DFT results

Ge1 In2 Pd5 (#55), (100) surface plane, slab thickness = 5.6 Å by r2SCAN → surface formation energy 1.08 J/m2
β1-potassium hexafluorouranate(IV), calcium incorporated on the potassium sublattice ($\mathrm{Ca_{K}}$), doped with 16.7% calcium by r2SCAN → total magnetization of the cell 7 μB, largest atomic spin magnetic moment 1.968 μB
Ag1 Mo6 (#69) by optPBE-vdW (remark: doubtful: it includes the strain energy of another functional's geometry) → formation energy 0.14 eV/atom
Br6 Cs2 Mn1 (#225), bismuth incorporated on the manganese sublattice ($\mathrm{Bi_{Mn}}$), on 1 of 4 sublattice sites by HSE06 → calculated largest gap near E$_{F}$ 1.737 eV, calculated ε(lowest unoccupied) − ε(highest occupied) 0.649 eV, total magnetization of the cell 10 μB, largest atomic spin magnetic moment 3.601 μB
Mo3 Ti1 (#65), neutral titanium on the molybdenum site ($\mathrm{Ti_{Mo}}$) (next to 6 Mo and 2 Ti), supercell size: 36 atoms, chemical potential limit: Mo-rich by PET-OMAD-S (machine-learned potential) → E$_{form}$ 0.07 eV
BaGa3Al4 (P4/mmm), Si substituting for Ga (8-fold site), 1 in 24 by SevenNet-0 (machine-learned potential) → substitutional energy 0.23 eV
Cu4 Ni5 (#139) by MEAM (force field) → K$_{0}$ 167 GPa
tantalum disulphide (#166) by OFR2 → DOS near E$_{F}$ (about ±0.4 eV) 0.474 states/eV per atom
Cd1 O7 Zn6 (#5), neutral oxygen vacancy defect ($\mathrm{Vac_{O}}$) (site 3 of 4), 28-atom supercell by r²SCAN+D4 → calculated largest gap near E$_{F}$ 1.680 eV, calculated ε(lowest unoccupied) − ε(highest occupied) 1.680 eV
Fe3Pt (P63/mmc) by PBEsol+DMFT → maximum long-time d-shell magnetic moment in the paramagnetic phase 1.847 μB, highest instantaneous on-site magnetic moment of the d electrons 2.438 μB, quasiparticle mass enhancement factor m*/m$_{b}$ 4.078
As1 P1, germanium incorporated on the arsenic sublattice ($\mathrm{Ge_{As}}$) in a sheet, doped with 6.25% germanium by SOGGA → total magnetization of the cell 1 μB, largest atomic spin magnetic moment 0.215 μB
Ag3 As2 Ca3 Sb1 (#189), (10$\bar{1}$0) surface plane, slab thickness = 6.2 Å by HSE06 (remark: doubtful: it includes the strain energy of another functional's geometry) → surface formation energy 0.94 J/m2